Simulation summary

compound & space group & case & method & remark & result \\
\hline
gaseous SiF(NMe2) & - & name: (dimethylamido)fluorosilicon & binary-encounter-Bethe (BEB) theory on G0W0 levels//ωB97X-D3(BJ) & not checked against measurements & Maxwellian-averaged ionization rate coefficient at an electron temperature of 2 eV 3.5e-16 m³/s; Maxwellian-averaged ionization rate coefficient at an electron temperature of 3 eV 2.6e-15 m³/s; Maxwellian-averaged ionization rate coefficient at an electron temperature of 5 eV 1.6e-14 m³/s; Maxwellian-averaged ionization rate coefficient at an electron temperature of 10 eV 8.4e-14 m³/s \\
m-ZrO$_2$ & - & rhenium-for-zirconium substitution & DD-RSH-CAM & - & lowest value of q among the stable charge states -3 e \\
a shorted capacitor of polar (Pca21) Hf0.5Zr0.5O2 (001) between W(110) electrodes & - & 8 cation planes thick, ordered alloy, bcc W strained to fit the film, abrupt single-domain model, polarization counted from cubic fluorite, polarized from bottom to top, with one added H atom between cation planes 4 and 5 from the bottom, one per 79 Å², neutral cell, planes counted from the interface that the polarization points away from & r²SCAN+rVV10 & not checked against measurements & DOS at the Fermi level in cation layer 7 0.0081 per eV per cation; DOS at the Fermi level in cation layer 8 0.22 per eV per cation \\
Au & Fm-3m & B migration by the interstitial mechanism, at the highest saddle for diffusion in three dimensions, B next to 4 Au & DFT-r2SCAN & - & shortest boron-gold distance 2.05 angstrom; d(B–nearest ideal Au site) 1.69 angstrom; B hop length 1.74 angstrom \\
amorphous In-Ga oxide (In:Ga = 1:1) & - & O atom (bonded to 2 In and 1 Ga; to 3 In and 1 Ga without the defect; 2.91 Å from the defect) at an O vacancy holding one H (charge -1; as H on metal; the missing O was bonded to 2 In and 1 Ga; nearest metals Ga at 1.9 Å, In at 2.3 Å, In at 2.5 Å, In at 3.6 Å and Ga at 3.7 Å) & DFT-r2SCAN & such values missed their lab check; a learned potential made the glass; it may ionize in a larger cell; metals trap two of the electrons, and in HSE06 such forms are almost never as stable as charge +1 & NQCC C_Q for ¹⁷O 3.53 MHz; asymmetry η$_Q$ of the quadrupole coupling tensor 0.80 \\
the aqueous cleavage of the Si-Ge bond of SiF3-Ge(SiH3)3 (a cluster model of SiGe) by HF2⁻ & - & 3 further explicit waters, etchant at 1 mol/L, associative path & ωB97M-V/C-PCM//B3LYP-D4 & this method missed its lab check & ΔG of the product complex vs. separated reactants (25 °C) -120.7 kJ mol⁻¹ \\
bare tetragonal SrTiO3(001), TiO2-ended & - & ordered monolayer of the carboxylic acid C13H26O2 (R-COOH → RCOO* + H*, R = dodecyl, H* on a surface anion), 3.3 molecules/nm², 1 per cell & r²SCAN+rVV10 on rev-vdW-DF2 geometries & this kind of calculation missed its lab check; such changes were mostly too negative & work function shift relative to the uncoated surface, from the vacuum potential step in the absence of band bending -0.90 eV \\
a regular As-As bond with added 2 F near the interface of Al2O3 on As-terminated GaAs(001) & - & 1.0 Å into the GaAs from interface 1, the upper As-terminated (001) face of GaAs against Al2O3 & DFT-r2SCAN & one site in one model; the passivant doesn't stay bonded at the defect; the defect moves or rebonds away from this site; not checked against measurements & binding energy (positive if bound) relative to 2 separate atoms of interstitial F 8.9 Å into the GaAs (Fermi level at the VBM of GaAs) 5.40 eV; binding energy (positive if bound) relative to 2 separate atoms of interstitial F 8.9 Å into the GaAs (Fermi level at mid-gap of GaAs) 5.40 eV; binding energy (positive if bound) relative to 2 separate atoms of interstitial F 8.9 Å into the GaAs (Fermi level at the CBM of GaAs) 5.40 eV \\
Ge-Si bond-breaking step in wet etching of SiGe (modeled by the Ge(SiH$_3$)(OH)$_2$-SiH$_3$ cluster) by liquid water & - & microsolvated by 6 additional waters, in pure water, direct adduct-free channel & ωB97M-V/SMD//B3LYP-D4 & this method missed its lab check & E$_{elec}$(RC) rel. to isolated reactants -52.4 kJ mol⁻¹; electronic energy of the first transition state relative to the separated reactants (Ge-O forms, Ge-Si breaks and H transfer) 92.2 kJ/mol; electronic energy change from the separated reactants to the intermediate in which the bond is broken and the central atom bears a new group 84.4 kJ mol⁻¹; electronic energy of the second transition state (2 hydrogen transfers) with respect to the isolated reactants 91.0 kJ mol⁻¹; electronic energy of the post-reactive complex measured from the reactants at infinite separation -66.9 kJ mol⁻¹ \\
amorphous 1:2:1 indium-gallium-zinc oxide & - & O atom (bonded to 3 In and 1 Ga at 2.07 to 2.19 Å), defect-free, melt-quenched sample 7 & HSE06 on r²SCAN geometries & such values missed their lab check; a learned potential made the glass & NQCC C_Q for ¹⁷O 2.37 MHz \\
amorphous gallium-zinc oxide (1:5 Ga:Zn) & - & O atom (bonded to 2 Ga and 1 Zn; 3.10 Å from the defect) at interstitial H (charge -1; as H on metal; nearest metals Zn at 1.6 Å, Zn at 1.8 Å, Zn at 3.1 Å, Zn at 3.2 Å and Ga at 3.3 Å) & DFT-r2SCAN & such values missed their lab check; a learned potential made the glass; usually not the lowest form at this charge & NQCC C_Q for ¹⁷O 3.61 MHz; asymmetry η$_Q$ of the quadrupole coupling tensor 0.55 \\
loss of one Cl atom from adsorbed AlCl$_2$ to the Rh(100) surface, leaving AlCl* and Cl* & - & - & optB88-vdW//rev-vdW-DF2 & this method puts whole depositions too far uphill & Δ$_r$E for separately adsorbed species -0.57 eV \\